Relaxed structures from a DFT study of Ti on Hf's site next to Y on Hf's site in HfO2 (P21/c)

They can include metastable forms and reference structures, such as a clean host or a free molecule. Learned potentials proposed many of the starting structures, and made any amorphous part.

A periodic cell (Hf46O96TiY, charge -1), relaxed in r2SCAN:
144
Lattice="-4.2421 10.3633 -5.2226 4.2421 10.3633 5.2226 11.0983 -5.1817 -5.2226" pbc="T T T"
Hf 7.754 7.568 -8.919
O 6.131 6.476 -8.006
O 6.607 3.835 -7.799
O 6.668 9.124 -7.728
O 8.517 7.001 -7.061
O 8.55 1.737 -7.02
O 3.367 6.916 -7.018
Hf 5.074 2.797 -6.749
Hf -0.022 7.989 -6.741
Hf 5.111 7.979 -6.742
Hf 7.321 0.217 -6.313
Y 7.329 5.35 -6.33
Hf 2.192 5.401 -6.309
Hf 2.195 10.578 -6.298
Hf 7.319 10.587 -6.317
O 9.037 -0.861 -6.039
O 9.204 4.167 -6.023
O 3.912 4.326 -6.045
O -1.196 9.486 -6.012
O 3.92 9.492 -6.03
O 9.059 9.533 -6.048
O 10.866 -3.841 -5.352
O 10.822 1.419 -5.39
O 5.732 1.302 -5.347
O 0.614 6.521 -5.34
O 10.852 6.521 -5.331
O 5.677 6.556 -5.276
O 0.62 11.698 -5.327
O 5.738 11.696 -5.342
O 10.854 11.705 -5.332
O 6.157 3.776 -5.08
O 1.113 9.031 -5.087
O 6.254 9.037 -5.116
O 8.042 0.868 -4.417
O 2.907 6.031 -4.398
O -2.187 11.202 -4.39
O 2.937 11.221 -4.405
O 8.054 11.232 -4.408
O 8.112 6.049 -4.338
Hf 9.769 -0.203 -4.139
Hf 9.812 4.945 -4.109
Hf 4.652 4.972 -4.133
Hf -0.461 10.129 -4.105
Hf 4.662 10.129 -4.139
Hf 9.775 10.142 -4.135
Hf 9.77 15.322 -4.135
Hf 6.862 2.367 -3.693
Hf 11.988 2.393 -3.718
Hf 1.737 7.55 -3.678
Hf 6.888 7.528 -3.706
Hf 11.995 7.555 -3.701
Hf 1.758 12.731 -3.694
Hf 6.861 12.733 -3.704
Hf 11.986 12.735 -3.702
O -1.605 13.83 -3.464
O 8.587 -1.7 -3.422
O 3.481 3.447 -3.422
O 8.591 3.45 -3.418
O -1.625 8.612 -3.378
O 3.473 8.637 -3.419
O 8.604 8.642 -3.421
O 3.486 13.806 -3.433
O 8.549 13.834 -3.425
O 5.297 1.254 -2.72
O 10.417 1.266 -2.739
O 0.189 6.419 -2.735
O 5.304 6.429 -2.702
O 10.438 6.433 -2.709
O 0.195 11.6 -2.72
O 5.293 11.61 -2.726
O 10.444 11.593 -2.715
O 5.3 16.802 -2.723
O 5.791 -1.255 -2.49
O 0.687 3.919 -2.497
O 5.793 3.926 -2.485
O 10.902 3.923 -2.476
O 0.623 9.057 -2.454
O 5.797 9.102 -2.505
O 10.919 9.097 -2.493
O 0.694 14.296 -2.507
O 5.783 14.288 -2.495
O 2.5 1.726 -1.789
O 7.608 1.721 -1.788
O 12.725 1.744 -1.797
O 2.504 6.915 -1.795
O 7.606 6.923 -1.776
O 12.737 6.909 -1.794
O 2.489 12.089 -1.794
O 7.603 12.079 -1.804
O 2.496 17.276 -1.796
Ti -0.964 7.986 -1.551
Hf -0.881 2.809 -1.523
Hf 4.214 2.82 -1.515
Hf 9.329 2.807 -1.521
Hf 4.226 7.992 -1.528
Hf 9.338 7.99 -1.522
Hf -0.884 13.179 -1.535
Hf 4.21 13.162 -1.524
Hf 1.327 0.214 -1.085
Hf 1.294 5.432 -1.102
Hf 6.436 5.4 -1.084
Hf 11.554 5.406 -1.079
Hf 1.303 10.546 -1.076
Hf 6.434 10.571 -1.091
Hf 1.325 15.759 -1.088
O 3.045 4.344 -0.833
O 8.16 4.322 -0.811
O 13.279 4.324 -0.814
O 3.064 9.512 -0.821
O 8.163 9.497 -0.81
O 3.052 14.686 -0.824
O 4.867 6.527 -0.107
O 9.974 6.519 -0.107
O 4.874 11.698 -0.116
O 5.353 3.85 0.113
O 10.463 3.847 0.116
O 0.24 3.875 0.109
O 5.367 9.029 0.11
O 10.481 9.028 0.111
O 0.256 14.216 0.119
O 5.356 14.206 0.113
O 0.258 19.392 0.097
O 0.353 9.081 0.183
O 7.17 6.038 0.826
O 12.285 6.05 0.812
O 2.04 6.051 0.803
O 2.082 11.241 0.813
O 7.177 11.222 0.814
O 2.063 16.397 0.811
Hf 3.781 4.979 1.072
Hf 8.898 4.964 1.093
Hf 8.903 10.147 1.086
Hf 3.79 10.15 1.083
Hf 3.79 15.329 1.09
Hf 6.002 7.558 1.526
Hf 11.123 7.561 1.53
Hf 6.005 12.739 1.524
O 2.635 8.632 1.798
O 7.728 8.634 1.801
O 2.618 13.818 1.799
O 4.427 6.441 2.5
O 4.436 11.619 2.493
O 4.937 9.111 2.72
Hf 3.355 7.991 3.696

A periodic cell (Hf46O96TiY, charge -2, net moment 1 μB), relaxed in r2SCAN:
144
Lattice="-4.2421 10.3633 -5.2226 4.2421 10.3633 5.2226 11.0983 -5.1817 -5.2226" pbc="T T T"
Hf 7.755 7.567 -8.919
O 6.131 6.477 -8.011
O 6.597 3.837 -7.802
O 6.666 9.131 -7.729
O 8.51 1.692 -7.036
O 3.363 6.915 -7.014
O 8.501 7.034 -7.048
Hf 5.077 2.794 -6.752
Hf -0.018 7.993 -6.743
Hf 5.111 7.976 -6.747
Hf 7.328 0.226 -6.32
Y 7.35 5.342 -6.33
Hf 2.192 5.402 -6.305
Hf 2.192 10.577 -6.301
Hf 7.315 10.589 -6.312
O 9.031 -0.884 -6.024
O 3.91 4.326 -6.046
O 9.227 4.293 -6.02
O -1.184 9.506 -6.036
O 3.924 9.497 -6.035
O 9.061 9.544 -6.048
O 10.857 -3.851 -5.355
O 5.729 1.299 -5.345
O 10.837 1.326 -5.309
O 0.614 6.522 -5.34
O 10.869 6.539 -5.328
O 5.67 6.559 -5.274
O 0.626 11.705 -5.331
O 5.73 11.699 -5.332
O 10.857 11.708 -5.329
O 6.155 3.772 -5.082
O 1.117 9.027 -5.112
O 6.253 9.039 -5.116
O 8.033 0.852 -4.402
O 2.907 6.027 -4.397
O -2.186 11.219 -4.398
O 2.931 11.212 -4.401
O 8.045 11.233 -4.404
O 8.093 6.053 -4.313
Hf 9.781 -0.198 -4.138
Hf 9.794 4.931 -4.148
Hf 4.655 4.975 -4.138
Hf -0.462 10.125 -4.106
Hf 4.661 10.13 -4.139
Hf 9.776 10.148 -4.133
Hf 9.77 15.32 -4.139
Hf 6.862 2.362 -3.696
Hf 11.981 2.382 -3.717
Hf 6.882 7.532 -3.704
Hf 1.734 7.559 -3.677
Hf 11.992 7.552 -3.702
Hf 1.754 12.728 -3.694
Hf 6.856 12.735 -3.7
Hf 12.006 12.736 -3.678
O -1.603 13.837 -3.462
O 8.586 -1.715 -3.419
O 3.483 3.446 -3.424
O 8.586 3.438 -3.418
O -1.639 8.64 -3.426
O 3.491 8.622 -3.431
O 8.602 8.645 -3.422
O 3.487 13.8 -3.438
O 8.54 13.836 -3.425
O 5.294 1.252 -2.721
O 10.408 1.267 -2.709
O 0.2 6.413 -2.735
O 5.304 6.429 -2.7
O 10.439 6.441 -2.712
O 0.181 11.617 -2.721
O 5.288 11.61 -2.723
O 10.402 11.595 -2.718
O 5.3 16.801 -2.724
O 5.794 -1.253 -2.497
O 0.686 3.918 -2.492
O 5.792 3.928 -2.487
O 10.901 3.919 -2.482
O 0.691 9.1 -2.51
O 5.797 9.108 -2.503
O 10.921 9.101 -2.497
O 0.7 14.299 -2.507
O 5.778 14.289 -2.494
O 2.498 1.734 -1.789
O 7.601 1.728 -1.78
O 12.727 1.74 -1.794
O 2.508 6.92 -1.794
O 7.598 6.937 -1.763
O 12.741 6.899 -1.8
O 2.487 12.088 -1.796
O 7.593 12.088 -1.797
O 2.498 17.282 -1.794
Ti -0.909 7.983 -1.561
Hf -0.882 2.808 -1.519
Hf 4.214 2.824 -1.516
Hf 9.329 2.807 -1.523
Hf 4.225 7.992 -1.529
Hf 9.342 7.988 -1.526
Hf -0.884 13.183 -1.533
Hf 4.206 13.16 -1.524
Hf 1.327 0.214 -1.084
Hf 1.289 5.442 -1.088
Hf 6.438 5.402 -1.086
Hf 11.548 5.403 -1.091
Hf 1.295 10.541 -1.082
Hf 6.433 10.572 -1.088
Hf 1.326 15.764 -1.084
O 3.049 4.344 -0.829
O 8.161 4.329 -0.815
O 13.271 4.316 -0.815
O 3.074 9.521 -0.827
O 8.164 9.505 -0.817
O 3.054 14.686 -0.826
O 4.874 6.53 -0.107
O 9.969 6.508 -0.113
O 4.874 11.701 -0.114
O 10.46 3.844 0.114
O 0.25 3.852 0.11
O 5.361 3.851 0.112
O 5.37 9.029 0.112
O 10.466 9.009 0.112
O 0.257 14.224 0.119
O 5.356 14.207 0.115
O 0.253 19.397 0.092
O 0.375 9.063 0.174
O 7.168 6.031 0.832
O 12.28 6.044 0.806
O 2.077 6.067 0.805
O 2.088 11.242 0.813
O 7.175 11.219 0.819
O 2.07 16.396 0.804
Hf 3.789 4.978 1.074
Hf 8.898 4.964 1.092
Hf 3.785 10.148 1.084
Hf 8.907 10.144 1.081
Hf 3.792 15.33 1.095
Hf 6.003 7.559 1.526
Hf 11.126 7.558 1.526
Hf 6.005 12.74 1.527
O 2.638 8.63 1.8
O 7.732 8.628 1.792
O 2.619 13.819 1.801
O 4.433 6.442 2.503
O 4.439 11.615 2.493
O 4.941 9.109 2.72
Hf 3.356 7.992 3.699

A periodic cell (Hf46O96TiY, charge -3, net moment 2 μB), relaxed in r2SCAN:
144
Lattice="-4.2421 10.3633 -5.2226 4.2421 10.3633 5.2226 11.0983 -5.1817 -5.2226" pbc="T T T"
Hf 7.754 7.565 -8.92
O 6.125 6.502 -8.017
O 6.558 3.886 -7.79
O 6.659 9.136 -7.728
O 8.51 7.017 -7.057
O 8.469 1.709 -7.001
O 3.357 6.923 -7.012
Hf 5.102 2.791 -6.774
Hf -0.016 7.994 -6.747
Hf 5.108 7.978 -6.749
Hf 7.302 0.239 -6.338
Hf 2.198 5.391 -6.308
Y 7.306 5.362 -6.337
Hf 2.189 10.579 -6.297
Hf 7.324 10.587 -6.306
O -1.171 9.523 -6.056
O 9.034 -0.874 -6.033
O 3.913 4.338 -6.04
O 9.158 4.294 -5.983
O 3.92 9.502 -6.038
O 9.04 9.522 -6.042
O 10.856 -3.828 -5.352
O 10.782 11.656 -5.363
O 5.728 1.307 -5.308
O 10.856 1.332 -5.335
O 0.63 6.524 -5.345
O 10.861 6.523 -5.326
O 5.66 6.57 -5.27
O 0.635 11.717 -5.331
O 5.72 11.695 -5.341
O 6.158 3.777 -5.072
O 1.125 9.027 -5.11
O 6.247 9.04 -5.116
O 8.039 0.857 -4.4
O 2.911 6.024 -4.392
O -2.183 11.23 -4.409
O 2.926 11.209 -4.394
O 8.026 11.223 -4.399
O 8.081 6.058 -4.297
Hf 9.767 -0.21 -4.138
Hf 4.658 4.967 -4.14
Hf 9.779 4.955 -4.125
Hf -0.481 10.114 -4.118
Hf 4.662 10.137 -4.143
Hf 9.808 10.188 -4.122
Hf 9.796 15.282 -4.137
Hf 6.858 2.36 -3.695
Hf 12 2.379 -3.699
Hf 1.755 7.553 -3.698
Hf 6.888 7.552 -3.697
Hf 11.991 7.556 -3.701
Hf 1.747 12.734 -3.689
Hf 6.857 12.732 -3.698
Ti 11.926 12.716 -3.687
O -1.602 13.844 -3.458
O 8.579 -1.708 -3.422
O 3.483 3.447 -3.423
O 8.589 3.439 -3.419
O -1.612 8.645 -3.421
O 3.496 8.617 -3.435
O 8.607 8.651 -3.416
O 3.489 13.793 -3.446
O 8.513 13.838 -3.425
O 5.291 1.253 -2.71
O 10.409 1.27 -2.728
O 0.214 6.415 -2.729
O 5.305 6.43 -2.698
O 10.431 6.445 -2.708
O 0.185 11.608 -2.718
O 5.276 11.607 -2.726
O 5.302 16.801 -2.731
O 10.282 11.573 -2.646
O 5.796 -1.248 -2.498
O 0.691 3.914 -2.485
O 5.792 3.925 -2.484
O 10.9 3.927 -2.493
O 0.717 9.098 -2.498
O 5.795 9.113 -2.503
O 10.939 9.089 -2.5
O 0.7 14.304 -2.499
O 5.771 14.295 -2.501
O 2.493 1.747 -1.786
O 7.602 1.729 -1.778
O 12.72 1.741 -1.793
O 2.505 6.918 -1.791
O 7.592 6.949 -1.752
O 12.741 6.896 -1.798
O 2.49 12.091 -1.791
O 7.559 12.115 -1.78
O 2.519 17.281 -1.813
Hf -0.93 7.968 -1.57
Hf -0.886 2.81 -1.518
Hf 4.214 2.812 -1.516
Hf 9.332 2.806 -1.527
Hf 4.229 7.99 -1.529
Hf 9.341 8 -1.53
Hf -0.886 13.194 -1.527
Hf 4.218 13.164 -1.524
Hf 1.308 0.199 -1.082
Hf 1.324 5.401 -1.087
Hf 6.436 5.403 -1.089
Hf 11.555 5.402 -1.078
Hf 1.31 10.563 -1.08
Hf 6.436 10.584 -1.088
Hf 1.333 15.805 -1.036
O 3.066 4.345 -0.822
O 8.161 4.332 -0.827
O 13.236 4.288 -0.807
O 3.069 9.512 -0.825
O 8.165 9.519 -0.817
O 3.062 14.675 -0.84
O 4.87 6.528 -0.108
O 9.964 6.509 -0.113
O 4.865 11.696 -0.111
O 0.235 19.447 0.033
O 10.449 3.84 0.109
O 0.255 3.865 0.115
O 5.365 3.857 0.118
O 0.331 9.029 0.14
O 5.368 9.025 0.102
O 10.464 9.01 0.11
O 0.258 14.206 0.12
O 5.368 14.199 0.106
O 7.166 6.023 0.825
O 12.282 6.046 0.809
O 2.077 6.057 0.812
O 2.074 11.22 0.816
O 7.166 11.213 0.829
O 2.085 16.362 0.798
Hf 3.808 4.981 1.098
Hf 8.896 4.963 1.088
Hf 3.791 10.141 1.086
Hf 8.909 10.149 1.083
Hf 3.756 15.339 1.071
Hf 11.124 7.548 1.52
Hf 6.008 7.559 1.522
Hf 6 12.742 1.531
O 2.633 8.636 1.808
O 7.743 8.621 1.78
O 2.636 13.783 1.79
O 4.442 6.456 2.498
O 4.435 11.605 2.495
O 4.953 9.103 2.695
Hf 3.379 7.989 3.728

A periodic cell (Hf94O192TiY, charge -1), relaxed in r2SCAN:
288
Lattice="11.9696 0 -10.4452 -14.469 -5.1817 -5.2226 -8.4842 10.3633 -10.4452" pbc="T T T"
O -6.545 6.419 -23.61
O -11.232 3.832 -23.469
O -4.249 6.907 -22.683
Ti -7.71 2.806 -22.444
Hf -2.532 7.984 -22.413
Y -10.51 5.348 -21.998
Hf -5.442 5.366 -21.964
O -8.635 4.169 -21.691
O -13.927 4.322 -21.711
O -7.019 1.413 -21.057
O -6.989 6.523 -20.998
O -1.871 6.517 -21.002
O -1.393 9.029 -20.782
O -11.681 3.774 -20.747
O -6.389 3.898 -20.707
O -4.705 0.864 -20.085
O 0.44 6.041 -20.075
O -4.663 6.062 -20.075
O -9.73 6.045 -20.002
Hf -8.028 4.947 -19.776
Hf -13.18 4.969 -19.801
Hf -2.957 4.967 -19.803
Hf 2.154 10.14 -19.808
Hf -10.972 2.366 -19.363
Hf -5.854 2.393 -19.386
Hf -5.848 7.559 -19.37
Hf -0.75 7.554 -19.371
O -9.244 3.447 -19.087
O -4.109 3.446 -19.089
O -14.366 3.457 -19.082
O -4.128 8.645 -19.088
O 0.939 8.647 -19.097
O -7.423 1.26 -18.406
O -2.316 1.253 -18.394
O -12.536 6.427 -18.364
O -7.403 6.437 -18.376
O -2.32 6.435 -18.386
O 2.831 6.407 -18.385
O -6.929 -1.251 -18.17
O -17.163 3.926 -18.155
O -12.046 3.924 -18.151
O -1.809 3.924 -18.163
O -1.822 9.108 -18.164
O -6.936 3.923 -18.142
O -10.231 1.724 -17.456
O -5.115 1.734 -17.464
O -0.002 1.729 -17.469
O -5.109 6.915 -17.458
O -0.008 6.895 -17.473
O 5.177 6.919 -17.463
O -10.236 6.928 -17.437
Hf -3.388 -2.376 -17.192
Hf -13.621 2.814 -17.189
Hf -8.51 2.808 -17.188
Hf -3.392 2.806 -17.191
Hf 1.726 2.806 -17.195
Hf -8.504 7.993 -17.193
Hf -3.39 7.992 -17.187
Hf 1.705 7.977 -17.196
Hf -11.406 0.217 -16.753
Hf -6.283 0.224 -16.763
Hf -1.176 0.216 -16.759
Hf -1.18 5.393 -16.754
Hf 3.949 5.397 -16.762
Hf -16.52 5.402 -16.746
Hf -11.404 5.401 -16.747
Hf -6.284 5.405 -16.746
O -9.68 -0.863 -16.481
O -4.564 -0.863 -16.485
O -19.909 4.303 -16.457
O -14.796 4.318 -16.472
O -9.676 4.322 -16.477
O -4.56 4.324 -16.48
O 0.547 4.31 -16.481
O -4.566 9.504 -16.477
O -2.738 -3.853 -15.803
O -12.975 1.339 -15.778
O -7.86 1.334 -15.785
O -2.745 1.336 -15.781
O 2.375 1.34 -15.786
O -12.978 6.519 -15.767
O -7.861 6.519 -15.773
O -2.746 6.516 -15.776
O 2.364 6.482 -15.796
O -7.368 -1.332 -15.558
O -2.254 -1.331 -15.562
O -2.253 3.847 -15.552
O 2.871 3.845 -15.564
O -7.367 9.03 -15.557
O -12.485 3.848 -15.547
O -7.367 3.847 -15.547
O -17.598 3.851 -15.532
O -2.259 9.027 -15.55
O -10.665 0.861 -14.851
O -5.549 0.866 -14.859
O -0.432 0.868 -14.86
O 4.679 0.862 -14.855
O -15.777 6.047 -14.852
O -0.434 6.046 -14.855
O 4.671 6.041 -14.862
O -0.448 -4.348 -14.837
O -10.669 6.037 -14.84
O -5.549 6.047 -14.847
Hf -8.938 -0.218 -14.581
Hf -3.826 -0.22 -14.579
Hf 1.299 -0.208 -14.59
Hf -14.058 4.962 -14.572
Hf -8.939 4.964 -14.576
Hf -3.823 4.965 -14.576
Hf 1.293 4.966 -14.588
Hf 6.402 4.983 -14.592
Hf -3.828 10.148 -14.577
Hf -19.172 4.947 -14.549
Hf -6.718 -2.806 -14.145
Hf -1.597 -2.804 -14.141
Hf -16.977 2.372 -14.12
Hf -11.838 2.374 -14.143
Hf -6.721 2.373 -14.146
Hf -1.607 2.373 -14.146
Hf 3.511 2.379 -14.148
Hf -11.84 7.555 -14.14
Hf -6.726 7.559 -14.142
Hf -1.609 7.556 -14.14
O -10.115 -1.724 -13.869
O -5.012 -1.714 -13.869
O 0.143 -1.718 -13.911
O -10.11 3.447 -13.871
O -15.242 3.463 -13.858
O -4.998 3.452 -13.872
O 0.116 3.455 -13.872
O 5.234 3.466 -13.877
O -10.111 8.632 -13.875
O -5.003 8.64 -13.862
O -20.337 3.427 -13.824
O -3.224 -3.891 -13.23
O -13.41 1.259 -13.169
O -8.293 1.255 -13.172
O -3.182 1.26 -13.171
O 1.933 1.265 -13.172
O 7.043 1.258 -13.173
O -13.411 6.435 -13.162
O -8.296 6.438 -13.167
O -3.185 6.439 -13.166
O 1.926 6.437 -13.169
O -2.688 -1.245 -12.951
O 2.441 -1.245 -12.953
O -7.802 9.11 -12.952
O -12.92 -1.251 -12.943
O -7.805 -1.254 -12.945
O -18.088 3.875 -12.9
O -12.915 3.925 -12.942
O -7.802 3.925 -12.942
O -2.688 3.93 -12.944
O 2.428 3.929 -12.949
O -0.837 -3.363 -12.28
O -5.992 -3.449 -12.242
O -16.205 1.727 -12.241
O -11.099 1.728 -12.241
O -5.984 1.727 -12.243
O -0.875 1.74 -12.243
O 4.245 1.735 -12.249
O 9.351 1.731 -12.248
O -11.1 6.913 -12.24
O -5.989 6.912 -12.241
O -0.874 6.91 -12.241
Hf -9.375 -2.374 -11.97
Hf -4.244 -2.393 -11.966
Hf 0.858 -2.363 -11.979
Hf -14.491 2.814 -11.968
Hf -9.371 2.803 -11.969
Hf -4.257 2.807 -11.969
Hf 0.851 2.813 -11.971
Hf 5.969 2.815 -11.971
Hf -9.373 7.989 -11.972
Hf -4.264 7.991 -11.961
Hf -7.159 -4.963 -11.534
Hf -17.42 0.249 -11.549
Hf -12.276 0.219 -11.532
Hf -7.148 0.209 -11.532
Hf -2.042 0.215 -11.534
Hf 3.067 0.223 -11.535
Hf 8.177 0.218 -11.536
Hf -12.271 5.399 -11.529
Hf -7.156 5.396 -11.531
Hf -2.049 5.404 -11.528
O -15.675 -0.851 -11.267
O -10.552 -0.864 -11.259
O -5.426 -0.87 -11.258
O 4.789 -0.856 -11.261
O -0.297 -0.827 -11.271
O -15.652 4.328 -11.26
O -10.545 4.317 -11.263
O -5.431 4.32 -11.268
O -0.321 4.327 -11.259
O -10.55 9.501 -11.267
O -8.741 -3.846 -10.557
O -13.848 1.338 -10.556
O -8.727 1.328 -10.56
O -3.618 1.336 -10.558
O 1.499 1.347 -10.559
O 6.604 1.34 -10.563
O -8.736 6.514 -10.558
O -3.624 6.519 -10.559
O -3.679 -3.809 -10.497
O -8.229 9.021 -10.354
O -13.361 -1.33 -10.333
O -8.238 -1.339 -10.334
O -3.099 -1.327 -10.337
O 2 -1.323 -10.327
O -13.346 3.847 -10.331
O -8.237 3.839 -10.335
O -3.123 3.847 -10.334
O 1.986 3.854 -10.332
O -6.442 -4.334 -9.623
O -11.536 0.86 -9.631
O -6.417 0.851 -9.63
O -1.306 0.868 -9.63
O 3.807 0.872 -9.634
O 8.909 0.861 -9.64
O -6.426 6.027 -9.632
O -1.315 6.049 -9.628
Hf -14.942 -0.212 -9.369
Hf -9.811 -0.222 -9.359
Hf -4.685 -0.232 -9.361
Hf 0.418 -0.214 -9.358
Hf 5.528 -0.212 -9.359
Hf -9.807 4.956 -9.36
Hf -4.697 4.964 -9.354
Hf 0.408 4.971 -9.356
Hf -12.712 -2.804 -8.923
Hf -7.595 -2.812 -8.92
Hf -2.466 -2.836 -8.926
Hf -12.712 2.373 -8.921
Hf -7.59 2.365 -8.924
Hf -2.484 2.373 -8.923
Hf 2.628 2.378 -8.922
Hf -7.599 7.553 -8.924
O -16.1 -1.728 -8.653
O -10.983 -1.734 -8.651
O -10.981 3.448 -8.652
O -5.868 3.443 -8.654
O -0.759 3.455 -8.65
O -5.869 -1.737 -8.648
O -0.751 -1.721 -8.645
O -4.052 6.418 -7.958
O -9.171 -3.926 -7.941
O -9.166 1.249 -7.95
O -4.053 1.249 -7.948
O 1.058 1.261 -7.948
O 6.17 1.259 -7.948
O -13.79 -1.256 -7.726
O -8.673 -1.259 -7.724
O -3.56 -1.26 -7.723
O 1.558 -1.251 -7.719
O -8.667 3.911 -7.723
O -3.562 3.918 -7.721
O -11.972 -3.452 -7.014
O -6.86 -3.453 -7.015
O -6.855 1.726 -7.022
O -1.748 1.732 -7.019
O 3.368 1.731 -7.021
Hf -5.129 2.807 -6.75
Hf -10.246 -2.375 -6.742
Hf -5.127 -2.379 -6.747
Hf -0.031 2.819 -6.745
Hf -13.143 -4.969 -6.309
Hf -8.027 0.213 -6.314
Hf -2.918 0.215 -6.314
Hf 2.194 0.221 -6.312
O -11.41 -0.848 -6.054
O -6.301 -0.861 -6.038
O -1.187 -0.851 -6.04
O -6.301 4.321 -6.046
O -9.611 -3.849 -5.326
O -4.488 1.342 -5.337
O 0.622 1.341 -5.338
O -9.103 -1.336 -5.117
O -3.993 -1.333 -5.111
O -4.001 3.866 -5.113
O -2.183 0.863 -4.409
O 2.929 0.863 -4.406
Hf -5.568 -0.22 -4.135
Hf -0.457 -0.214 -4.138
Hf -8.469 -2.812 -3.691
Hf -3.356 2.38 -3.703
O -6.74 -1.731 -3.428
O 0.189 1.257 -2.733
O -4.434 -1.256 -2.501
